Crystal & Symmetry & System & Functional & Remark & Result \\
\hline
Sn$_{4}$Rh$_{2}$LaCa & P$\bar{1}$ & - & PET-OMat-S (machine-learned potential) & - & atomic volume 23.5 Å³ per atom \\
ordered Mg$_{0.5}$Hg$_{0.5}$I & R$\bar{3}$m & (11$\bar{2}$0) face, 8.2 Å thick & r²SCAN & doubtful: the cells may differ in a second way, such as a distortion that only some of them made, so their differences needn't come from the stated change & ionisation energy 5.55 eV \\
Bi$_{2}$Au$_{3}$Cd$_{5}$Pd$_{8}$ & Cm & - & HISS & - & calculated VBM–CBM gap 0.00 eV \\
Ag$_{2}$Pd$_{4}$La & I4/mmm & copper substituting for silver, on 1 of 8 sublattice sites & MACE-MPA-0 (machine-learned potential) & - & ΔE$_{sub}$ -0.01 eV \\
Al$_{4}$Co$_{2}$Ir & Cmmm & - & OFR2 & - & D(E) averaged from about 0.4 eV below to about 0.4 eV above E$_{F}$ 0.456 states/eV per atom \\
Cu2CdGeSSe3 & Cm & (010) surface, 12.0 Å film & r²SCAN & - & calculated VBM–CBM gap 0.88 eV \\
La2BiTe & I41/amd & neutral Bi-on-Te antisite, 32-atom cell & r²SCAN & - & D(E) averaged from about 0.4 eV below to about 0.4 eV above E$_{F}$ 0.462 states/eV per atom \\
SnCu$_{2}$MgSe$_{4}$ & I$\bar{4}$ & bismuth substituting for tin, on 1 of 4 sublattice sites & MACE-MPA-0 (machine-learned potential) & - & ΔE$_{sub}$ 0.62 eV \\
ThPo$_{2}$Br$_{2}$ & C2/m & - & r²SCAN & doubtful: it includes the strain energy of another functional's geometry & E$_{form}$ -1.40 eV/atom \\
In$_{6}$N$_{5}$As & P31m & - & r²SCAN & - & unit-cell edge length a 6.355 angstrom; cell length c 5.937 angstrom; mass density 6.670 g/cc; average nearest-neighbor distance 2.201 angstrom; mean interatomic distance between indium and its 3 nearest neighbouring atoms 2.184 angstrom \\
ScTe$_{3}$ & - & neutral scandium vacancy defect in a sheet, 32-atom host supercell & r2SCAN+SOC & doubtful & vacuum work function 4.94 eV \\
GaZnCuY$_{3}$Mg$_{3}$ & P3 & neutral interstitial gallium, 27-atom cell, chemical potentials of the pure elements & PET-OMAD-S (machine-learned potential) & - & formation energy 0.25 eV \\
SrGeOSe$_{2}$ & P2$_{1}$2$_{1}$2$_{1}$ & (100) face, 9.3 Å thick & HSE06 & - & ionisation energy 6.03 eV \\
AlMoTiC & P6$_{3}$mc & - & HSE03 & - & D(E) averaged from about 0.4 eV below to about 0.4 eV above E$_{F}$ 0.355 states/eV per atom \\
phenacite-type germanium nitride & - & arsenic substituting for nitrogen (site 2 of 2), on 1 of 24 sublattice sites & HSE06 & doubtful & calculated largest spacing between adjacent energy levels near the Fermi level 1.899 eV \\
BiScS$_{2}$ & C2/c & (010) face, 9.1 Å thick & r2SCAN+SOC & doubtful: it includes the strain energy of another functional's geometry & surface energy per unit area 0.63 J m-2 \\
TiLi$_{2}$Cs$_{2}$Se$_{4}$ & C222 & - & MACE-MPA-0 (machine-learned potential) & - & atomic volume 32.2 Å³ per atom \\
ordered Ba$_{0.5}$Sr$_{0.5}$Te & P4/mmm & (110) face, 6.8 Å thick & r²SCAN & - & conduction band minimum below the vacuum level 2.28 eV \\
Pd$_{6}$NbMg & P4/mmm & molybdenum substituting for niobium, on 1 of 4 sublattice sites & SG4 & doubtful & D(E) averaged from about 0.4 eV below to about 0.4 eV above E$_{F}$ 0.543 states/eV per atom \\
AuPdCa$_{2}$ & - & film with its surfaces parallel to the (010) planes, roughly 9 angstroms thick, using the ordered phase's crystallographic axes, outermost gold atoms replaced by copper & PBEsol & - & vacuum work function 3.03 eV \\
CuPd$_{8}$ & - & film with its surfaces parallel to the (110) planes, around 12 Å thick, {100} surface in the parent cubic setting, substitutional Pt on the outermost Pd sites & PBEsol & - & D(E) averaged from about 0.2 eV below to about 0.2 eV above E$_{F}$ 1.659 states/eV per atom \\
CaAg2GeS4 & I222 & (100) surface, 6.8 Å film & HSE06 & - & calculated minimum direct energy gap 2.293 eV \\
Ga$_{2}$In$_{4}$P$_{3}$As$_{3}$ & Pm & - & N12 & - & calculated largest spacing between adjacent energy levels near the Fermi level 0.265 eV; calculated energy of the lowest unoccupied state relative to the highest occupied state 0.265 eV \\
SnInNi$_{6}$ & P4/mmm & neutral nickel vacancy defect (next to 4 In and 8 Ni), 32-atom host supercell & PBEsol & doubtful & total spin magnetic moment of the cell 2.009 μ_B \\
Ba3Rh2BiO9 & P-3m1 & neutral O interstitial, 30-atom cell, from the pure elements & PBEsol & doubtful & formation energy 0.77 eV \\
aluminum monoselenide & R$\bar{3}$m & - & PET-OMat-S+D3(BJ) (machine-learned potential) & - & atomic volume 24.6 Å³ per atom \\
Hg$_{5}$CdS$_{2}$Se$_{2}$Te$_{2}$ & C2 & - & r²SCAN & - & mean interatomic distance between cadmium and its 4 nearest neighbouring atoms 2.622 angstrom; mean interatomic distance between mercury and its 4 nearest neighbouring atoms 2.715 angstrom \\
Y3IrCuNiAl3 & P-6 & - & SevenNet-0 (machine-learned potential) & - & atomic volume 19.1 Å³ per atom \\
RhHfAs & P$\bar{6}$2m & - & PET-MAD-S 1.6 (machine-learned potential) & - & softest optical mode frequency at q = 0 (negative if unstable) 68.22 cm⁻¹ \\
Ti6WCo5 & Immm & - & PBEsol & - & net magnetization 0.18 Bohr magnetons per atom \\
Hf$_{2}$CN$_{4}$ & P$\bar{3}$m1 & (10$\bar{1}$1) face, 5.7 Å thick & PBEsol & - & surface energy per unit area 0.93 J m-2 \\
BaTa2O6 & P-31m & - & PBEsol & - & softest optical mode frequency at q = 0 (negative if unstable) 32.23 cm⁻¹; mean electronic dielectric constant ε$_{∞}$ 4.048; direction-averaged n(0) 2.012; Δn (n$_{e}$ − n$_{o}$) -0.275 \\